crystal & space group & method & remark & Ag₃AuSe₂–Ag₃AuTe₂ mixing energy (R32 endmembers as reference) [meV atom⁻¹] \\
\hline
Ag₆Au₂TeSe₃ & R3 & mBEEF & doubtful: it includes the strain energy of another functional's geometry & -1.463 \\
Ag₃AuTeSe & R3 & DFT-HSE06 & - & -1.239 \\